- a-InGaZnO<sub>4</sub> with 6.9 surface OH sites per nm², band of the O-H stretch of OH bonded to Ga (one mode per cell) at the reacting site before the step O-H* + WF6 → O-WF5* + HF, 1.2 nm² cell: r2SCAN+rVV10 (remark: such values missed their lab check in r2SCAN+rVV10; one small patch, and a learned potential made the glass) wave number (harmonic) 3814 cm⁻¹, anharmonic frequency (Morse estimate) 3628 cm⁻¹, harmonic frequency of the deuterated isotopologue (D replacing H) 2776 cm⁻¹
- α-cristobalite SiO2(101) with 4.9 single silanols per nm², band of the umbrella of CH3 bonded to N (4 modes per cell) at the reacting site after the step O-SiMe3* + SiH(NMe2)3 → O-SiH(NMe2)2* + SiMe3(NMe2) (earlier: SiMe3(NMe2) binds at O-H and loses NMe2 as HNMe2), 1.6 nm² cell: PBEsol (remark: such values missed their lab check in r2SCAN+rVV10; the product may have lower forms) intensity-weighted mean harmonic frequency 1384 cm⁻¹